Formula  Case  Functional  Remark  Shortest Cu-Si distance from the solute [Å]  Shortest Cu-Mo distance from the solute [Å]  Shortest Cu-N distance from the solute [Å]  net Bader charge of the Cu solute [e]  Site volume of the Cu solute from Voronoi tessellation [Å3]
Cu-for-Si substitution at the commensurate tetragonal MoSi2(110)/β-Si3N4(0001) interface  minimum-energy site, areal solute density 1/0.53 nm⁻², commensurate 3:1 surface cells, θ = 29.9°, ε(Si3N4) = 3.1%, 2.8%  r²SCAN  an idealized interface, with no sites tried inside the Si3N4  2.41  2.60  3.19  -0.13  15.5